First-principles data

monoclinic ordered Hf₀.₅Zr₀.₅O₂ in Pc, (010)-oriented surface, film thickness 5.0 Å; DFT (LDA); mean nearest-neighbour distance: 1.990 Å; slab thickness d between the centres of the outermost atoms: 4.148 Å; shortest nearest-neighbor distance: 1.941 Å
Heusler LiPd₂Ge in Fm-3m, (110)-oriented surface, film thickness 4.2 Å; DFT-PBEsol; mean nearest-neighbour distance: 2.591 Å; slab thickness d between the centres of the outermost atoms: 3.197 Å; shortest nearest-neighbor distance: 2.527 Å
tetragonal CaPd₂As₂ in I4/mmm, (100)-oriented surface, film thickness 4.3 Å; DFT-PBEsol; mean nearest-neighbour distance: 2.512 Å; slab thickness d between the centres of the outermost atoms: 2.586 Å; shortest nearest-neighbor distance: 2.432 Å
CdI2-type FeBr₂ in P-3m1, 2D sheet, 1L; rev-vdW-DF2; mean nearest-neighbour distance: 2.602 Å; distance between the outermost atomic planes: 3.021 Å; length of lattice vector a: 3.670 Å